compound  space group  system  experiment  theory  remark  result
minrecordite CaZnC$_2$O$_6$  -  -  -  evGW0@r2SCAN  -  calculated smallest direct gap 8.769 eV
MgMnRu$_2$  No. 166  +3% biaxial strain in the (0001) plane, other dimensions held  -  DFT (PBEsol)  -  density of states within about 0.4 eV of the Fermi level 1.149 states/eV per atom; largest spin moment on one atom 2.580 μB; energy relative to the unstrained cell 30.92 meV/atom; mean in-plane stress, positive in tension 11.54 GPa
C$_4$H$_5$NO$_4$Se  No. 2  +0.8% uniaxial strain along [010]  -  r2SCAN+D3(BJ)  doubtful: a label or description may not fit the structure that was computed  energy relative to the unstrained cell 0.011 meV/atom; uniaxial stress, positive in tension 0.033 GPa
ordered Cd$_{0.6}$Zn$_{0.4}$S  No. 119  -  -  DFT (r2SCAN)  -  median energy of the optical transitions 6.416 eV
Pd$_5$AuSn$_3$  No. 193  -  -  PET-OMAD-S (machine-learned potential)  -  lowest optical phonon at the zone centre (negative if imaginary) -30.38 cm⁻¹
CaScTl$_6$  No. 123  -  -  vdW-DF-C09  -  density of states within about 0.2 eV of the Fermi level 0.672 states/eV per atom
ZnSe (zinc selenide)  No. 160  -  ZnSe (F-43m): electron mass 0.16 m_e (zone-centre band edge, estimated for 0 K)  DFT-LDA  -  mean electron mass 0.09 electron masses
GeI$_3$  No. 148  +3% biaxial strain in the (10-10) plane, other dimensions held  -  rev-vdW-DF2  -  energy relative to the unstrained cell 3.694 meV/atom; mean in-plane stress, positive in tension 0.428 GPa
IrCoPb$_2$  No. 123  -  -  TASK  -  net moment 0.5 μB per atom
Ge$_5$Se$_7$  No. 12  -  -  DFT (PBEsol)  -  volume 22 Å³ per atom
Sr4CaZn  P4/mmm  -3.6% biaxial strain in the (001) plane  -  DFT (r2SCAN)  -  lattice constant a 3.886 Å; lattice constant c 16.89 Å; density 2.969 g/cm³; mean distance to the nearest neighbour 3.611 Å; shortest distance from Ca to its first shell of neighbours 3.886 Å; longest distance from Ca to its first shell of neighbours 4.155 Å
LaAgAuGa$_2$  No. 129  -  -  hybrid DFT (HSE06)  -  calculated band gap 0.0 eV
Hf3NiCo2  P-3m1  -  -  PET-OMat-S (machine-learned potential)  -  elastic constant C44 19.98 GPa; Poisson's ratio (Hill average) 0.422; longitudinal speed of sound in a polycrystal 3.820 km/s; transverse speed of sound in a polycrystal 1.403 km/s; elastic Debye temperature 189.2 K
PdSe (palladium(II) selenide)  No. 194  -  -  vdW-DF2  -  energy of formation -0.2 eV per atom
CuSi  No. 71  -  -  DFT (PBEsol)  -  energy of formation 0.0 eV per atom
Zr$_6$MnSn$_2$  No. 189  at 4 GPa  -  SOGGA11  -  volume 21 Å³ per atom